tetragonal LaLuCu2O2Se2 (P4mm, No. 99)
functional: r²SCAN+D4
mean atomic volume: 17 Å³ per atom